First-principles data

Cl at the asymmetric 35.4° grain boundary (1 -4 1)/(-11 -4 5) (Σ27) in L12 Al3Sc, most stable arrangement found, 1.88 solute atoms per nm² by DFT-PBEsol (remark: not checked against measurements; the solute changed the boundary's structure; counted from an added atom in the bulk, though it's lower there on a host's site; a lower structure may exist) => segregation energy from an interstitial site in bulk Al3Sc (negative if bound) (mean per solute atom) -4.28 eV